Compound & Space group & Theory & Remark & Mixing energy relative to BaSrTiS$_{4}$ and BaSrTiSe$_{4}$ in the P21/m structure [meV per atom] \\
\hline
triclinic Ba$_{2}$Sr$_{2}$Ti$_{2}$Se$_{5}$S$_{3}$ & P1 & r²SCAN+SOC & - & -0.240 \\
monoclinic BaSrTiSeS$_{3}$ & P2$_{1}$ & r2SCAN meta-GGA & doubtful: the cell and its end members may not have kept one structure & 8.772 \\
Ba2Sr2Ti2Se7S & P1 & DFT-LDA & doubtful: it includes the strain energy of another functional's geometry & -2.746 \\